DFT results

Compound, Space group, Method, Result
Nb3Ir2In3, #189, r2SCAN, unsigned quadrupole coupling constant (QCC) of Ir 61.1 MHz; maximum iridium nuclear quadrupole resonance (NQR) frequency 30.6 MHz
LaAuTeS, Pbcm, r2SCAN+rVV10, unsigned quadrupole coupling constant (QCC) of Au 420 MHz; maximum gold nuclear quadrupole resonance (NQR) frequency 214 MHz
LaAu3Ga7, #167, r2SCAN, unsigned quadrupole coupling constant (QCC) of Au 117 MHz; maximum gold nuclear quadrupole resonance (NQR) frequency 59.0 MHz
NiAu2GaO4, #164, r2SCAN+U, unsigned quadrupole coupling constant (QCC) of Au 236 MHz; maximum gold nuclear quadrupole resonance (NQR) frequency 118 MHz
NaAuS2, #14, r2SCAN, unsigned quadrupole coupling constant (QCC) of Au 289 MHz; maximum gold nuclear quadrupole resonance (NQR) frequency 146 MHz
MnAu2Br6, #15, r2SCAN+U+rVV10, unsigned quadrupole coupling constant (QCC) of Au 212 MHz; maximum gold nuclear quadrupole resonance (NQR) frequency 114 MHz
TmIr3B2, #191, r2SCAN, unsigned quadrupole coupling constant (QCC) of B 0.334 MHz; maximum boron nuclear quadrupole resonance (NQR) frequency 0.167 MHz
Sr2Pt3Au4, Fmmm, r2SCAN, unsigned quadrupole coupling constant (QCC) of Au 287 MHz; maximum gold nuclear quadrupole resonance (NQR) frequency 144 MHz